{"compound": "TiN (100), bare", "system": "reaction Zr(NMe2)4 → C8H23N4Zr* + H* (by C-H scission, on the surface's metal atoms; Zr(NMe2)4 = tetrakis(dimethylamido)zirconium) at a full inhibitor layer of aniline (bound by aniline → C6H6N* + ½ H2; 4.5 per nm²), supercell area of 1.78 nm²", "method": "r²SCAN+rVV10", "remark": "an unconfirmed saddle", "Bader atomic charge of the Ti atom taking part in the reaction, at the transition state [e]": 1.90, "Bader atomic charge of the C atom taking part in the reaction, at the transition state [e]": 0.66, "Bader atomic charge of the H atom taking part in the reaction, at the transition state [e]": -0.41}